Simulation summary

Q: What does GGA-PBEsol give for Nb2SSi [P63/mmc]?
A: The c33 is 256.0 GPa, the c44 is 151.1 GPa, the polycrystalline Poisson's ratio ν (Hill average) is 0.322, the polycrystalline longitudinal elastic wave velocity vl is 6.487 km s⁻¹, the polycrystalline shear wave velocity is 3.325 km s⁻¹ and the Debye temperature ΘD from the average sound velocity is 441.9 K.

Task: estimate the r2SCAN meta-GGA result for La2Rh4CoBi3 [P-4m2].
Answer: c33 155.8 GPa, c44 31.92 GPa, largest local spin magnetic moment μ_spin 2.134 μB, polycrystalline Poisson's ratio ν (Hill average) 0.389, polycrystalline longitudinal elastic wave velocity vl 3.763 km s⁻¹ and polycrystalline shear wave velocity 1.606 km s⁻¹

Task: estimate the GGA-PBEsol result for CoAu3 [I4/mmm] (remark: not the ground state).
Answer: c33 204.2 GPa, c44 56.56 GPa, polycrystalline Poisson's ratio ν (Hill average) 0.414, polycrystalline longitudinal elastic wave velocity vl 3.558 km s⁻¹, polycrystalline shear wave velocity 1.364 km s⁻¹ and Debye temperature ΘD from the average sound velocity 184.4 K

Q: What does HSE06 hybrid DFT give for Sc4NiAu2Ga [R-3m]?
A: The c33 is 184.7 GPa, the c44 is 40.35 GPa, the polycrystalline Poisson's ratio ν (Hill average) is 0.323, the polycrystalline longitudinal elastic wave velocity vl is 4.521 km s⁻¹, the polycrystalline shear wave velocity is 2.312 km s⁻¹ and the Debye temperature ΘD from the average sound velocity is 291.6 K.

Task: estimate the rev-vdW-DF2 result for GaScN2 [P-3m1].
Answer: c33 262.0 GPa, c44 127.5 GPa, polycrystalline Poisson's ratio ν (Hill average) 0.317, polycrystalline longitudinal elastic wave velocity vl 7.357 km s⁻¹, polycrystalline shear wave velocity 3.808 km s⁻¹ and Debye temperature ΘD from the average sound velocity 549.9 K

Task: estimate the r2SCAN meta-GGA result for W2N [P-31m].
Answer: c33 450.3 GPa, c44 190.4 GPa, polycrystalline Poisson's ratio ν (Hill average) 0.335, polycrystalline longitudinal elastic wave velocity vl 5.522 km s⁻¹, polycrystalline shear wave velocity 2.749 km s⁻¹ and Debye temperature ΘD from the average sound velocity 398.3 K

Q: What does r2SCAN meta-GGA give for Ti2CoPt2Si4 [P-3m1]?
A: The c33 is 244.8 GPa, the c44 is 40.19 GPa, the polycrystalline Poisson's ratio ν (Hill average) is 0.361, the polycrystalline longitudinal elastic wave velocity vl is 5.565 km s⁻¹, the polycrystalline shear wave velocity is 2.594 km s⁻¹ and the Debye temperature ΘD from the average sound velocity is 348.4 K.

Q: What does HSE06 hybrid DFT give for BeCdSnO4 [I-4]?
A: The c33 is 95.76 GPa, the c44 is 42.76 GPa, the polycrystalline Poisson's ratio ν (Hill average) is 0.316, the polycrystalline longitudinal elastic wave velocity vl is 5.275 km s⁻¹, the polycrystalline shear wave velocity is 2.739 km s⁻¹ and the Debye temperature ΘD from the average sound velocity is 383.2 K.